[PET-OMAD-S (machine-learned potential)] YRh3Ga2 in P6/mmm, hexagonal (remark: without LO-TO splitting): highest zone-center phonon = 304 cm-1
[LDA] AgCuPbSiTe4 in I-4, tetragonal (remark: without LO-TO splitting): highest zone-center phonon = 332 cm-1
[PET-MAD-S 1.6 (machine-learned potential)] CuAgHgSnS4 in I-4, tetragonal, (001) plane strained biaxially by +1.5% (remark: without LO-TO splitting): highest zone-center phonon = 312 cm-1
[HSE06] full-Heusler CrCo2Al, biaxially strained by +2% in the (001) plane, cell otherwise fixed (remark: doubtful; without LO-TO splitting): highest zone-center phonon = 344 cm-1
[r2SCAN] Ca2CoO3 in P-3m1 (remark: doubtful: the run may have ended in a false, metastable or unconverged electronic or spin state; without LO-TO splitting): highest zone-center phonon = 529 cm-1
[r2SCAN] CaCu4In in F-43m, cubic (remark: without LO-TO splitting): highest zone-center phonon = 249 cm-1
[HSE06] Hf2WGa3 in R-3m, rhombohedral, in the Hf2WAl3 lattice (remark: without LO-TO splitting): highest zone-center phonon = 313 cm-1
[GFN1-xTB (tight binding)] MgGa4O7 in C2/c (remark: without LO-TO splitting): highest zone-center phonon = 645 cm-1
[PBEsol] In5P4Sb in Imm2, orthorhombic, (100) plane strained biaxially by -1.2% (remark: without LO-TO splitting): highest zone-center phonon = 334 cm-1
[optB88-vdW] Ni2SnIn in P4/mmm (remark: without LO-TO splitting): highest zone-center phonon = 180 cm-1
[GFN1-xTB (tight binding)] Pb4SSe2Te in R3m, rhombohedral, under 6 GPa (remark: without LO-TO splitting): highest zone-center phonon = 281 cm-1
[r2SCAN] Cd2PbS2Se in P1, triclinic (remark: without LO-TO splitting): highest zone-center phonon = 264 cm-1
[PBEsol] Ca2SnO4 in Pbam, orthorhombic, (001) plane strained biaxially by -1.5% (remark: without LO-TO splitting): highest zone-center phonon = 613 cm-1
[PBEsol] Sc2RuGa in P4/mmm, at 1.5 GPa (remark: without LO-TO splitting): highest zone-center phonon = 308 cm-1
[r2SCAN] MnAl5 in P-62m, hexagonal, (0001) plane strained biaxially by +1% (remark: without LO-TO splitting): highest zone-center phonon = 419 cm-1
[r²SCAN+D3(BJ)] Hf2ZrSSe5 in Cm, monoclinic, (001) plane strained biaxially by -1% (remark: without LO-TO splitting): highest zone-center phonon = 300 cm-1
[PBEsol] Mn2FeB2 in Cmmm, orthorhombic (remark: without LO-TO splitting): highest zone-center phonon = 838 cm-1
[r2SCAN] cubic Laves phase NbCr2, uniaxially strained by -1.2% along [110] (remark: without LO-TO splitting): highest zone-center phonon = 411 cm-1
[PBEsol] InGaO3 in Pcca, orthorhombic, in the BiGaO3 lattice (remark: without LO-TO splitting): highest zone-center phonon = 648 cm-1
[r2SCAN] Nb2AuC in R-3m (remark: without LO-TO splitting): highest zone-center phonon = 637 cm-1
[PET-OMat-S (machine-learned potential)] Hg5S2Se2Te in I-4m2, tetragonal (remark: without LO-TO splitting): highest zone-center phonon = 224 cm-1
[optB88-vdW] rock-salt YN in Fm-3m, +1.5% uniaxial strain along [001] (remark: without LO-TO splitting): highest zone-center phonon = 212 cm-1
[LDA] TiGe2O6 in P-31m, trigonal (remark: without LO-TO splitting): highest zone-center phonon = 763 cm-1
[HSE06] Sc2NiAl in P4/mmm, tetragonal (remark: without LO-TO splitting): highest zone-center phonon = 284 cm-1